{"compound": "CSi3", "space_group": "Fmm2", "system": "neutral Si vacancy (next to 1 C), 32-atom cell", "method": "PBE", "electronic DOS in a window of about ±0.4 eV centered on the Fermi energy [states/eV per atom]": 0.171}
{"compound": "GaInSe3", "system": "sheet", "method": "PBE", "electronic DOS in a window of about ±0.4 eV centered on the Fermi energy [states/eV per atom]": 0.044}
{"compound": "Pt3In7", "space_group": "Im-3m", "system": "Cd substituting for In (4-fold site), 1 in 28", "method": "r2SCAN", "electronic DOS in a window of about ±0.4 eV centered on the Fermi energy [states/eV per atom]": 0.251}
{"compound": "In2Ag5Cd", "space_group": "I4/mmm", "method": "r2SCAN", "electronic DOS in a window of about ±0.4 eV centered on the Fermi energy [states/eV per atom]": 0.282}
{"compound": "SnCuNi2", "space_group": "Amm2", "method": "LDA", "electronic DOS in a window of about ±0.4 eV centered on the Fermi energy [states/eV per atom]": 0.624}
{"compound": "TiSe2", "system": "Sc atom occupying a Ti lattice site in a sheet, 25% Sc", "method": "PBEsol", "electronic DOS in a window of about ±0.4 eV centered on the Fermi energy [states/eV per atom]": 0.285}
{"compound": "IrO2", "space_group": "P42/mnm", "method": "r2SCAN", "electronic DOS in a window of about ±0.4 eV centered on the Fermi energy [states/eV per atom]": 0.465}
{"compound": "Sn4As3", "space_group": "R-3m", "method": "r2SCAN", "electronic DOS in a window of about ±0.4 eV centered on the Fermi energy [states/eV per atom]": 0.279}
{"compound": "Hf4S2Se3Te3", "space_group": "P3m1", "method": "PBE+D3(BJ)", "remark": "doubtful", "electronic DOS in a window of about ±0.4 eV centered on the Fermi energy [states/eV per atom]": 0.198}
{"compound": "C15 TiCo2", "space_group": "Fd-3m", "method": "r2SCAN", "electronic DOS in a window of about ±0.4 eV centered on the Fermi energy [states/eV per atom]": 1.326}
{"compound": "rock-salt YS", "space_group": "Fm-3m", "system": "neutral S vacancy, 32-atom cell", "method": "PBE", "electronic DOS in a window of about ±0.4 eV centered on the Fermi energy [states/eV per atom]": 0.487}
{"compound": "Pt4Te7S", "space_group": "P3m1", "method": "r2SCAN+D3(BJ)", "electronic DOS in a window of about ±0.4 eV centered on the Fermi energy [states/eV per atom]": 0.356, "ΔE_mix vs. P-3m1 PtS2 and P-3m1 PtTe2 [meV/atom]": 27.07}
{"compound": "A15 V3Si", "space_group": "Pm-3n", "system": "As atom occupying a Si lattice site, 25% As", "method": "revPBE", "remark": "doubtful", "electronic DOS in a window of about ±0.4 eV centered on the Fermi energy [states/eV per atom]": 1.072}
{"compound": "Ni2Pd", "space_group": "P-3m1", "method": "LDA", "electronic DOS in a window of about ±0.4 eV centered on the Fermi energy [states/eV per atom]": 1.530, "DOS spin polarization near EF [%]": -61.76, "largest on-site spin moment [Bohr magnetons]": 0.731}
{"compound": "YC6", "space_group": "P63/mmc", "system": "neutral Y vacancy, 42-atom cell", "method": "vdW-DF", "electronic DOS in a window of about ±0.4 eV centered on the Fermi energy [states/eV per atom]": 0.209}
{"compound": "TaWMoP3", "space_group": "P3m1", "system": "As substituting for P (next to 3 Ta and 3 W), 1 in 12", "method": "r2SCAN+D3(BJ)+SOC", "electronic DOS in a window of about ±0.4 eV centered on the Fermi energy [states/eV per atom]": 0.399}
{"compound": "TaSiC2", "space_group": "P3m1", "system": "neutral Si-on-C antisite (site 5 of 6), 36-atom cell", "method": "PBE", "electronic DOS in a window of about ±0.4 eV centered on the Fermi energy [states/eV per atom]": 0.301}
{"compound": "WTaTe4", "system": "sheet", "method": "PBEsol", "electronic DOS in a window of about ±0.4 eV centered on the Fermi energy [states/eV per atom]": 0.652}
{"compound": "GeSi3C3Sn", "space_group": "Cm", "system": "neutral antisite Si on the Ge sublattice, 32-atom cell", "method": "PBEsol", "electronic DOS in a window of about ±0.4 eV centered on the Fermi energy [states/eV per atom]": 0.140}
{"compound": "SnGe3", "space_group": "P63mc", "system": "Ga atom occupying a Ge lattice site (next to 3 Ge and 1 Sn), 4.17% Ga", "method": "PBEsol", "electronic DOS in a window of about ±0.4 eV centered on the Fermi energy [states/eV per atom]": 0.131}
{"compound": "TaMoS4", "space_group": "P-6m2", "system": "neutral interstitial H, 24-atom cell", "method": "r2SCAN+rVV10", "electronic DOS in a window of about ±0.4 eV centered on the Fermi energy [states/eV per atom]": 0.234}
{"compound": "MoTiSe2Te2", "space_group": "P-6m2", "system": "Br atom occupying a Se lattice site, under -0.8% of biaxial strain in the (0001) plane (on the ordered crystal's own axes), 1 in 8", "method": "PBE+D3(BJ)", "remark": "doubtful", "electronic DOS in a window of about ±0.4 eV centered on the Fermi energy [states/eV per atom]": 0.691}
{"compound": "W2MoTiGe8", "space_group": "Pm", "method": "PW91", "electronic DOS in a window of about ±0.4 eV centered on the Fermi energy [states/eV per atom]": 0.342}
{"compound": "Sc2Lu2AsP3", "space_group": "I4/mmm", "method": "PBE", "electronic DOS in a window of about ±0.4 eV centered on the Fermi energy [states/eV per atom]": 0.132, "ΔE_mix vs. P4/mmm LuScP2 and P4/mmm LuScAs2 [meV/atom]": 1.381}
{"compound": "Mo3TaS6Se2", "space_group": "Pm", "system": "As atom occupying a S lattice site (site 1 of 6), 16.7% As", "method": "LDA", "electronic DOS in a window of about ±0.4 eV centered on the Fermi energy [states/eV per atom]": 0.373}
{"compound": "NiIrGeSi", "space_group": "Pmm2", "method": "RPBE", "electronic DOS in a window of about ±0.4 eV centered on the Fermi energy [states/eV per atom]": 0.319}
{"compound": "Mg6Zn2BN", "space_group": "P4/mmm", "system": "neutral Zn vacancy, 40-atom cell", "method": "r2SCAN+rVV10", "electronic DOS in a window of about ±0.4 eV centered on the Fermi energy [states/eV per atom]": 0.346}
{"compound": "Pt4YLaSi4", "space_group": "Cmmm", "system": "neutral antisite Si on the Pt sublattice (site 1 of 2), 30-atom cell", "method": "PBE", "electronic DOS in a window of about ±0.4 eV centered on the Fermi energy [states/eV per atom]": 0.367}
{"compound": "Re2Na2AsP", "space_group": "P4mm", "system": "under +3% of biaxial strain in the (001) plane", "method": "LDA", "electronic DOS in a window of about ±0.4 eV centered on the Fermi energy [states/eV per atom]": 0.591}
{"compound": "CuSrSb", "space_group": "P63/mmc", "system": "neutral antisite Sr on the Sb sublattice, 24-atom cell", "method": "r2SCAN", "remark": "doubtful", "electronic DOS in a window of about ±0.4 eV centered on the Fermi energy [states/eV per atom]": 0.388}
{"compound": "pyrite-type PtBi2", "space_group": "Pa-3", "system": "Zn substituting for Pt, 25% Zn", "method": "PBE", "electronic DOS in a window of about ±0.4 eV centered on the Fermi energy [states/eV per atom]": 0.510}
{"compound": "Zn5Ag5Sr2", "space_group": "P6mm", "method": "LDA", "remark": "doubtful", "electronic DOS in a window of about ±0.4 eV centered on the Fermi energy [states/eV per atom]": 0.485}